First-principles data

crystal	symmetry	case	method	result
SrAuSi$_{3}$	I4mm	Ag at the Au position, 1/5 substitution	DFT (PBE)	D(E) averaged from about 0.4 eV below to about 0.4 eV above E$_{F}$ 0.291 states/eV per atom
In$_{5}$GaSe$_{6}$	Cm	-	HSE06@PBE	calculated bandgap energy 0.90 eV
ordered MoS$_{1.5}$Te$_{0.5}$	P3m1	-	DFT-LDA	calculated maximum gap around the Fermi energy 0.203 eV; calculated HOMO-LUMO gap 0.203 eV
NbVN2	Pmm2	neutral N vacancy (next to 2 Nb and 4 V), 32-atom cell, from the pure elements	DFT (PBE)	E$_{f}$ 3.69 eV